First-principles data

CsLiI2 (P4/nmm, No. 129) | PBEsol+SOC | lowest optical phonon at the zone centre (negative if imaginary): 20.60 cm⁻¹
Co2Ni (I41/amd) | PET-OMat-S (machine-learned potential) | lowest optical phonon at the zone centre (negative if imaginary): 115.5 cm⁻¹
Ti3Co2Au3 (P-62m, No. 189) | PET-OMat-S (machine-learned potential) | lowest optical phonon at the zone centre (negative if imaginary): 84.61 cm⁻¹
La3ScZn4 (P4/mmm, No. 123) | GGA-PBEsol | lowest optical phonon at the zone centre (negative if imaginary): 50.75 cm⁻¹
LaPtGa2Al (Imm2) | PET-OMat-S (machine-learned potential) | lowest optical phonon at the zone centre (negative if imaginary): 64.50 cm⁻¹
Co4NiCu2 (R3m, No. 160) | GGA-PBEsol | lowest optical phonon at the zone centre (negative if imaginary): 63.64 cm⁻¹
Mo2GaC (R3m, No. 160) | GGA-PBEsol | lowest optical phonon at the zone centre (negative if imaginary): 117.8 cm⁻¹
VCrRuGa (F-43m, No. 216) | GGA-PBEsol (remark: doubtful) | lowest optical phonon at the zone centre (negative if imaginary): 201.9 cm⁻¹
Pb4SnSe2Te3 (C2/m, No. 12) | GGA-PBEsol (remark: doubtful: it relaxed to a cell whose proportions differ from the given one's by over 8%) | lowest optical phonon at the zone centre (negative if imaginary): 25.25 cm⁻¹
Rh3Ni (Pm-3m, No. 221) | GGA-PBEsol | lowest optical phonon at the zone centre (negative if imaginary): 166.4 cm⁻¹
TaWO4 (Cm, No. 8) | rVV10 | lowest optical phonon at the zone centre (negative if imaginary): 133.2 cm⁻¹
Sc3C (R-3m) | GGA-PBEsol | lowest optical phonon at the zone centre (negative if imaginary): 43.27 cm⁻¹
Ga4Se3S (Pmc2_1, No. 26) | PET-OMat-S+D3(BJ) (machine-learned potential) | lowest optical phonon at the zone centre (negative if imaginary): 19.11 cm⁻¹
Sr3Au2Ge2 (C2/m) | PET-OMAD-S (machine-learned potential) | lowest optical phonon at the zone centre (negative if imaginary): 63.83 cm⁻¹
Ti5Ni7 (P-3m1, No. 164) | MEAM (force field) | lowest optical phonon at the zone centre (negative if imaginary): 88.94 cm⁻¹
TlAlPo2 (I4/mcm, No. 140) | PET-MAD-S 1.6 (machine-learned potential) | lowest optical phonon at the zone centre (negative if imaginary): 19.02 cm⁻¹
Nb4MoGe3 (I4/mcm, No. 140) | GGA-PBEsol | lowest optical phonon at the zone centre (negative if imaginary): 94.84 cm⁻¹
Fe2PtNi (I-4m2) | GGA-PBEsol | lowest optical phonon at the zone centre (negative if imaginary): 164.2 cm⁻¹
V3PO7 (R3m, No. 160) | GGA-PBEsol | lowest optical phonon at the zone centre (negative if imaginary): -80.72 cm⁻¹
MgNi2Ga (P4/mmm, No. 123) | GGA-PBEsol | lowest optical phonon at the zone centre (negative if imaginary): 163.9 cm⁻¹
Ru2CuAl3 (Pmma) | PET-OMAD-S (machine-learned potential) | lowest optical phonon at the zone centre (negative if imaginary): 45.25 cm⁻¹
V2NiCu (P4/mmm, No. 123) | GGA-PBEsol | lowest optical phonon at the zone centre (negative if imaginary): 147.1 cm⁻¹
Co2Pt5Ni3 (C2/m, No. 12) | PET-OMat-S (machine-learned potential) | lowest optical phonon at the zone centre (negative if imaginary): 74.17 cm⁻¹
Sc5SiSe4 (I4/m) | GGA-PBEsol | lowest optical phonon at the zone centre (negative if imaginary): 91.82 cm⁻¹
Ti5In (Cmmm) | PET-MAD-S 1.6 (machine-learned potential) | lowest optical phonon at the zone centre (negative if imaginary): 138.2 cm⁻¹
LaTiSb2 (P4/nmm, No. 129) | PET-MAD-S 1.6 (machine-learned potential) | lowest optical phonon at the zone centre (negative if imaginary): 61.39 cm⁻¹
La4Ag3Sn (I4/mmm, No. 139) | PET-OMat-S (machine-learned potential) | lowest optical phonon at the zone centre (negative if imaginary): 38.76 cm⁻¹
Hf3NbC2Si2 (P3m1, No. 156) | PET-OMat-S (machine-learned potential) | lowest optical phonon at the zone centre (negative if imaginary): 68.26 cm⁻¹
Sc3SeS2 (Immm, No. 71) | GGA-PBEsol | lowest optical phonon at the zone centre (negative if imaginary): 82.84 cm⁻¹
RaGaAs (P3m1, No. 156) | PET-MAD-S 1.6 (machine-learned potential) | lowest optical phonon at the zone centre (negative if imaginary): 78.80 cm⁻¹
Hf4Pd (I4/mmm, No. 139) | MACE-MPA-0 (machine-learned potential) | lowest optical phonon at the zone centre (negative if imaginary): 59.71 cm⁻¹
WSiC2 (R3m, No. 160) | PET-OMat-S (machine-learned potential) | lowest optical phonon at the zone centre (negative if imaginary): 145.9 cm⁻¹